DFT results

[r2SCAN] LaLiRb2H6 in Fm-3m, no. 225: mass density = 2.93 g/cc, energy above the convex hull of competing phases = 189 meV atom⁻¹, crystal binding energy relative to isolated atoms = 2.38 eV/atom
[r2SCAN] Nb2AlLi7O10 in P2/c, no. 13, (010) face: ionization potential (IP) = 6.22 eV
[the study of doping limits (r²SCAN, against HSE06's band edges)] tetragonal TlInTe2 in I4/mcm: VBM-referenced Fermi energy at the hole-doping limit = -0.31 eV, n-type doping limit below the conduction band minimum = -0.08 eV
[r2SCAN] ordered Hg0.25Cd0.5Zn0.25O in P3m1, no. 156, V_{Cd} (q = 0): vacancy-induced Δμ_tot = 0.00 μ_B
[HSE06] Sc4Sr3O9 in R3, no. 146: computed E_gap = 5.40 eV
[r2SCAN] Pt4Sn in P4/m: formation energy = -0.28 eV/atom
[r2SCAN] Nb12N13 in I-4m2, no. 119: formation energy = -1.28 eV/atom
[r2SCAN] Hf3Sc4O12 in P-1, no. 2, (111) face: surface energy γ = 1.02 J/m²
[r²SCANh] TlAgZn14S16 in P3m1: magnetization M = 0.00 μ_B/atom
[r2SCAN] CsSiTe2 in P4_2/nmc, no. 137: rigidity modulus = 4 GPa, elastic modulus = 9 GPa
[r2SCAN] NaRbO in P4/nmm, no. 129: bulk elastic modulus = 40 GPa
[r²SCAN+D4] TiTaSb3S4 in P1 (remark: the magnetic order is undecided): magnetization M = 0.06 μ_B/atom
[r2SCAN] Al2Mg2LiPTe4 in P2_1, no. 4: rigidity modulus = 18 GPa, elastic modulus = 48 GPa
[r²SCAN+U] Cu3GeNb3O11 in R-3c, no. 167: magnetization M = 0.00 μ_B/atom
[r²SCAN, against HSE06's band edges] BeGeN2 in Pna2_1, no. 33, O_{N}: donor energy level below the bottom of the conduction band = 1.45 eV, acceptor energy level E_A measured from the top of the valence band = 3.57 eV, depth ΔE of the deepest defect level from the closer of E_c and E_v = 1.45 eV
[r2SCAN] Zr3CsSe6 in Cm, no. 8: formation energy = -1.66 eV/atom
[r²SCAN+rVV10] Ag2S3 in Fdd2, no. 43, (120) face (remark: may be polar): surface energy γ = 0.43 J/m²
[PBEsol] Ir3Os5Ta24 in Im-3, no. 204, (301) face: surface energy γ = 3.29 J/m²
[r2SCAN] Mg4Ti15ReN20 in P2/m (remark: the magnetic order is undecided): maximum atomic magnetic moment μ_max = 0.19 μ_B, saturation magnetisation μ_0M_s = 0.01 T, abs(P(E_F)) = 1 %, energetic preference for ferromagnetism over the lowest-lying alternative ordering = 0.0 meV per magnetic atom
[r2SCAN] RbSrAuTe in P4/mmm: rigidity modulus = 12 GPa, elastic modulus = 31 GPa
[HSE06+D3] AuRb in Cmcm, no. 63: computed direct gap E_g^dir = 0.21 eV, computed E_g^SOC = 0.20 eV, mass density = 6.97 g/cc, energy above the convex hull of competing phases = 18 meV atom⁻¹; vs lab value: AuRb (CsCl type, Pm-3m): density 6.78 g/cm³
[r2SCAN] Y3KSi4 in Pmmn, no. 59: rigidity modulus = 38 GPa, elastic modulus = 89 GPa
[r²SCAN+rVV10] Ga2Ba2Se5 in Pbca, no. 61, (100) face: surface energy γ = 0.51 J/m²
[r2SCAN] InBa2TlO5 in Ima2, no. 46: rigidity modulus = 40 GPa, elastic modulus = 106 GPa
[HSE06] La2TiO5 in P21/c: computed direct gap E_g^dir = 4.39 eV, mass density = 6.52 g/cc, energy above the convex hull of competing phases = 54 meV atom⁻¹; vs lab value: La2TiO5 (Pnma): density 5.5 g/cm³
[r2SCAN] MoSn15Ge31Si16As in P1: mass density = 4.92 g/cc, energy above the convex hull of competing phases = 101 meV atom⁻¹, crystal binding energy relative to isolated atoms = 3.87 eV/atom
[r²SCAN+rVV10] Mg6Ca15Sb4As2S12 in C2/m, no. 12: bulk elastic modulus = 55 GPa
[r2SCAN] ilmenite NaSbO3, Na_{i}: E_bind (single Na interstitial) = 0.05 eV, insertion voltage V_ins (one Na atom added) = 0.05 V, V(host + one Na atom) − V(host) = 20.8 Å^3, change in total magnetization of the cell upon insertion of one Na atom = 0.00 μ_B
[r2SCAN] Nb2Ge in Pnma, no. 62: mass density = 8.36 g/cc, energy above the convex hull of competing phases = -16 meV atom⁻¹, crystal binding energy relative to isolated atoms = 6.09 eV/atom, density of states at the Fermi level = 0.37 per eV per atom
[r²SCAN+U] ordered Ba2.5Sr0.5Fe2O6 in Cmmm, no. 65: bulk elastic modulus = 107 GPa
[r2SCAN] HgBeF4 in Ama2: mass density = 6.44 g/cc, energy above the convex hull of competing phases = 18 meV atom⁻¹, crystal binding energy relative to isolated atoms = 3.84 eV/atom
[r2SCAN] Ca3Bi2Sc3S4 in P-3m1: mean atomic volume = 23.4 Å³/atom